Lu2Co12P7 (P-6): calculated and measured properties

Net moment: calculated: PBE 0.229 μB/atom; r²SCAN 0.302 μB/atom | lab: 0.19 μB (saturation moment per atom)